Calculated properties

[HSE06 (partly with r2SCAN force constants) + T-matrix and Boltzmann transport] 3C-carborundum, Ni substitutional on C (Ni_C), charge q = 0, n_def = 1×10²⁰ cm⁻³ (remark: the same calculation in r2SCAN missed its lab check; may not be converged in the phonon mesh; from a small supercell, whose images affect the defect strongly): lattice thermal conductivity at 300 K (with only the defect's mass change) = 277 W/(m K), lattice thermal conductivity at 300 K (with only the defect's force-constant change) = 149 W/(m K)
[HSE06 (partly with r2SCAN force constants) + T-matrix and Boltzmann transport] diamond (carbon), Te at a substitutional site (Te_C), net charge -1 e, 1 unpaired e⁻, Te relaxed away from the ideal site, free-carrier scattering not included (remark: the same calculation in r2SCAN missed its lab check on dopants that give free carriers; leaves out scattering by the defect's spin or reorientation; rough, as it's largely extrapolated to long waves; from a small supercell, whose images affect the defect strongly): lattice thermal conductivity at 300 K (1e21 defects/cm³) = 98.1 W/(m K)
[PBEsol (partly with r2SCAN force constants) + T-matrix and Boltzmann transport] beta-gallium sesquioxide, Au substitutional on Ga (Au_Ga), 1×10²⁰ defects per cm³ on octahedral gallium sites, each of charge +2, ignoring scattering by free electrons and holes, mean over crystal directions (remark: the same calculation in r2SCAN missed its lab check on dopants that give free carriers): lattice thermal conductivity at 300 K (with only the defect's mass change) = 14.1 W/(m K)
[HSE06 (partly with r2SCAN force constants) + T-matrix and Boltzmann transport] cubic BN (boron nitride) (space group F4̄3m), Na substitutional on B (Na_B), q = +1, 2S = 3, no scattering by free electrons or holes (remark: the same calculation in r2SCAN missed its lab check on dopants that give free carriers; the defect's scattering is probably a little low; leaves out scattering by the defect's spin or reorientation; from a small supercell, whose images affect the defect strongly): lattice thermal conductivity at 300 K (1e17 defects/cm³) = 900 W/(m K), lattice thermal conductivity at 300 K (1e18 defects/cm³) = 866 W/(m K), lattice thermal conductivity at 300 K (1e19 defects/cm³) = 716 W/(m K), lattice thermal conductivity at 300 K (1e20 defects/cm³) = 358 W/(m K), lattice thermal conductivity at 300 K (1e21 defects/cm³) = 100 W/(m K)
[HSE06 (partly with r2SCAN force constants) + T-matrix and Boltzmann transport] diamond-cubic germanium (space group Fd3̄m), interstitial P atom (Pᵢ), q = +1, no scattering by free electrons or holes (remark: the same calculation in r2SCAN missed its lab check on dopants that give free carriers; rough, as it's largely extrapolated to long waves; from a small supercell, whose images affect the defect strongly): lattice thermal conductivity at 300 K (1e21 defects/cm³) = 6.74 W/(m K)
[r2SCAN + T-matrix and Boltzmann transport] wurtzite gallium mononitride (space group P6₃mc), K substitutional on Ga (K_Ga), defects of charge -2, no scattering by free electrons or holes, mean over crystal directions (remark: this method missed its lab check on dopants that give free carriers; the defect's scattering is probably a little low): lattice thermal conductivity at 300 K (1e17 defects/cm³) = 240 W/(m K), lattice thermal conductivity at 300 K (1e18 defects/cm³) = 233 W/(m K), lattice thermal conductivity at 300 K (1e19 defects/cm³) = 192 W/(m K), lattice thermal conductivity at 300 K (1e20 defects/cm³) = 94.4 W/(m K), lattice thermal conductivity at 300 K (1e21 defects/cm³) = 29.8 W/(m K)
[r2SCAN + T-matrix and Boltzmann transport] zinc-blende indium monophosphide (space group F4̄3m), C substitutional on In (C_In), q = 0, 1 unpaired e⁻, off-site C, n_def = 1 × 10²⁰ cm⁻³ (remark: this method missed its lab check; leaves out scattering by the defect's spin or reorientation): lattice thermal conductivity at 300 K (free paths limited by boundaries to 20 nm) = 3.30 W/(m K), lattice thermal conductivity at 300 K (free paths limited by boundaries to 100 nm) = 6.51 W/(m K), lattice thermal conductivity at 300 K (free paths limited by boundaries to 1000 nm) = 12.3 W/(m K)
[HSE06 (partly with r2SCAN force constants) + T-matrix and Boltzmann transport] wurtzite AlN (space group P63mc), interstitial H, charge -1, no free-carrier scattering, 1e20 defects/cm³, averaged over directions (remark: the same calculation in r2SCAN missed its lab check on dopants that give free carriers; the defect's scattering is probably a little low): lattice thermal conductivity at 300 K (with only the defect's force-constant change, as if it had no mass) = 263 W/(m K)
[r2SCAN + T-matrix and Boltzmann transport] ZnInGaO4 (space group R3m), Pt on Zn's site, ordered model, charge +2, 2 unpaired electrons, no free-carrier scattering, 1e20 defects/cm³, averaged over directions (remark: this method missed its lab check on dopants that give free carriers; the defect's scattering is probably a little low; leaves out scattering by the defect's spin or reorientation; the real, disordered material conducts heat much less well): lattice thermal conductivity at 300 K (free paths limited by boundaries to 20 nm) = 4.70 W/(m K), lattice thermal conductivity at 300 K (free paths limited by boundaries to 100 nm) = 7.31 W/(m K), lattice thermal conductivity at 300 K (free paths limited by boundaries to 1000 nm) = 10.5 W/(m K)
[PBEsol (partly with r2SCAN force constants) + T-matrix and Boltzmann transport] diamond cubic elemental silicon, Nb at a substitutional site (Nb_Si), charge state +1, off-center Nb, free-carrier scattering neglected (remark: the same calculation in r2SCAN missed its lab check on dopants that give free carriers; rough, as it's largely extrapolated to long waves; from a small supercell, whose images affect the defect strongly): lattice thermal conductivity at 300 K (1e21 defects/cm³) = 20.1 W/(m K)
[r2SCAN + T-matrix and Boltzmann transport] zinc-blende GaP (space group F-43m), As on P's site, neutral, 1e20 defects/cm³ (remark: this method missed its lab check): lattice thermal conductivity at 300 K (with only the defect's mass change) = 72.0 W/(m K), lattice thermal conductivity at 300 K (with only the defect's force-constant change) = 101 W/(m K)
[HSE06 (partly with r2SCAN force constants) + T-matrix and Boltzmann transport] alpha-aluminum(III) oxide, Mo substitutional on Al (Mo_Al), defect charge +3, conc. 1E20 cm-3, w/o free-carrier scattering, directional avg. (remark: the same calculation in r2SCAN missed its lab check on dopants that give free carriers; may not be converged in the phonon mesh): lattice thermal conductivity at 300 K (with only the defect's mass change) = 30.2 W/(m K)
[PBEsol (partly with r2SCAN force constants) + T-matrix and Boltzmann transport] B3 aluminium arsenide, Ru substitutional on Al (Ru_Al), q = +1, no scattering by free electrons or holes (remark: the same calculation in r2SCAN missed its lab check on dopants that give free carriers; the defect's scattering is probably a little low): lattice thermal conductivity at 300 K (1e17 defects/cm³) = 70.4 W/(m K), lattice thermal conductivity at 300 K (1e18 defects/cm³) = 69.5 W/(m K), lattice thermal conductivity at 300 K (1e19 defects/cm³) = 62.2 W/(m K), lattice thermal conductivity at 300 K (1e20 defects/cm³) = 36.9 W/(m K), lattice thermal conductivity at 300 K (1e21 defects/cm³) = 14.2 W/(m K)
[r2SCAN + T-matrix and Boltzmann transport] monoclinic hafnium(IV) oxide, O vacancy, O_3c site, defect charge +2, scattering by carriers omitted, directional average (remark: this method missed its lab check on dopants that give free carriers; the defect's scattering is probably a little low; the host's anharmonic force constants fit less well than usual; a lower structure may have been missed; this charge state may not be the stable one): lattice thermal conductivity at 300 K (1e17 defects/cm³) = 13.0 W/(m K), lattice thermal conductivity at 300 K (1e18 defects/cm³) = 13.0 W/(m K), lattice thermal conductivity at 300 K (1e19 defects/cm³) = 12.7 W/(m K), lattice thermal conductivity at 300 K (1e20 defects/cm³) = 10.7 W/(m K), lattice thermal conductivity at 300 K (1e21 defects/cm³) = 5.88 W/(m K)
[r2SCAN + T-matrix and Boltzmann transport] β-trisilicon tetranitride, H substitutional on N (H_N), neutral defect at the 2c nitrogen position on the 3-fold axis, hydrogen off-site after relaxation, direction-averaged (remark: this method missed its lab check; rough, as it's largely extrapolated to long waves; this method makes the pure crystal's conductivity far too high; rough, as an atom is too loosely held to be harmonic): lattice thermal conductivity at 300 K (1e21 defects/cm³) = 24.4 W/(m K)
[HSE06 (partly with r2SCAN force constants) + T-matrix and Boltzmann transport] zinc-blende boron monophosphide (space group F4̄3m), interstitial As atom (Asᵢ), q = -1, no scattering by free electrons or holes (remark: the same calculation in r2SCAN missed its lab check on dopants that give free carriers; from a small supercell, whose images affect the defect strongly): lattice thermal conductivity at 300 K (1e17 defects/cm³) = 528 W/(m K), lattice thermal conductivity at 300 K (1e18 defects/cm³) = 479 W/(m K), lattice thermal conductivity at 300 K (1e19 defects/cm³) = 323 W/(m K), lattice thermal conductivity at 300 K (1e20 defects/cm³) = 140 W/(m K)
[PBEsol (partly with r2SCAN force constants) + T-matrix and Boltzmann transport] zinc-blende AlP (space group F-43m), As on P's site, neutral, 1e20 defects/cm³ (remark: the same calculation in r2SCAN missed its lab check): lattice thermal conductivity at 300 K (free paths limited by boundaries to 20 nm) = 10.2 W/(m K), lattice thermal conductivity at 300 K (free paths limited by boundaries to 100 nm) = 20.8 W/(m K), lattice thermal conductivity at 300 K (free paths limited by boundaries to 1000 nm) = 35.7 W/(m K)
[r2SCAN + T-matrix and Boltzmann transport] zinc-blende gallium monoarsenide, P substitutional on Ga (P_Ga), net charge +1, 1 unpaired e⁻, 1E20 defects/cc, free-carrier scattering omitted (remark: this method missed its lab check on dopants that give free carriers; the defect's scattering is probably a little low; leaves out scattering by the defect's spin or reorientation): lattice thermal conductivity at 300 K (free paths limited by boundaries to 20 nm) = 5.17 W/(m K), lattice thermal conductivity at 300 K (free paths limited by boundaries to 100 nm) = 8.98 W/(m K), lattice thermal conductivity at 300 K (free paths limited by boundaries to 1000 nm) = 12.8 W/(m K)
[r2SCAN + T-matrix and Boltzmann transport] rutile germanium(IV) oxide, N substitutional on O (N_O), defect charge -1, conc. 1E20 cm-3, w/o free-carrier scattering, directional avg. (remark: this method missed its lab check on dopants that give free carriers; the defect's scattering is probably a little low): lattice thermal conductivity at 300 K (with only the defect's force-constant change) = 51.2 W/(m K)
[HSE06 (partly with r2SCAN force constants) + T-matrix and Boltzmann transport] zinc-blende indium monoarsenide (space group F4̄3m), As vacancy, q = +1, no scattering by free electrons or holes (remark: the same calculation in r2SCAN missed its lab check on dopants that give free carriers; the defect's scattering is probably a little low; a lower structure may have been missed; this charge state may not be the stable one): lattice thermal conductivity at 300 K (1e17 defects/cm³) = 27.0 W/(m K), lattice thermal conductivity at 300 K (1e18 defects/cm³) = 25.3 W/(m K), lattice thermal conductivity at 300 K (1e19 defects/cm³) = 18.4 W/(m K), lattice thermal conductivity at 300 K (1e20 defects/cm³) = 9.05 W/(m K), lattice thermal conductivity at 300 K (1e21 defects/cm³) = 3.63 W/(m K)
[HSE06 (partly with r2SCAN force constants) + T-matrix and Boltzmann transport] zinc-blende GeSi (space group F4̄3m), Se substitutional on Ge (Se_Ge), ordered host, 1×10²⁰ defects per cm³ in charge state +2, excluding free-carrier scattering (remark: the same calculation in r2SCAN missed its lab check on dopants that give free carriers; from a small supercell, whose images affect the defect strongly; the real, disordered material conducts heat much less well): lattice thermal conductivity at 300 K (free paths limited by boundaries to 20 nm) = 9.52 W/(m K), lattice thermal conductivity at 300 K (free paths limited by boundaries to 100 nm) = 24.5 W/(m K), lattice thermal conductivity at 300 K (free paths limited by boundaries to 1000 nm) = 56.0 W/(m K)
[HSE06 (partly with r2SCAN force constants) + T-matrix and Boltzmann transport] cubic boron monoarsenide, Ti substitutional on B (Ti_B), q = 0, S = 1/2, Ti displaced from the lattice site, akin to an interstitial–vacancy complex (remark: the same calculation in r2SCAN missed its lab check; leaves out scattering by the defect's spin or reorientation; rough, as its electronic state depends on the k-points): lattice thermal conductivity at 300 K (1e17 defects/cm³) = 1530 W/(m K), lattice thermal conductivity at 300 K (1e18 defects/cm³) = 1030 W/(m K), lattice thermal conductivity at 300 K (1e19 defects/cm³) = 309 W/(m K), lattice thermal conductivity at 300 K (1e20 defects/cm³) = 84.9 W/(m K)
[HSE06 (partly with r2SCAN force constants) + T-matrix and Boltzmann transport] tetragonal rutile tin(IV) oxide, Si substitutional on Sn (Si_Sn), charge q = 0, n_def = 1×10²⁰ cm⁻³ (remark: the same calculation in r2SCAN missed its lab check): lattice thermal conductivity at 300 K (perpendicular to c) = 34.2 W/(m K), lattice thermal conductivity at 300 K (along c) = 48.6 W/(m K)
[PBEsol (partly with r2SCAN force constants) + T-matrix and Boltzmann transport] baddeleyite (zirconium(IV) oxide), interstitial H atom (Hᵢ), defect charge +1, conc. 1E20 cm-3, w/o free-carrier scattering, directional avg. (remark: the same calculation in r2SCAN missed its lab check on dopants that give free carriers; the defect's scattering is probably a little low; the host's anharmonic force constants fit less well than usual): lattice thermal conductivity at 300 K (with only the defect's force-constant change, as if it had no mass) = 10.3 W/(m K)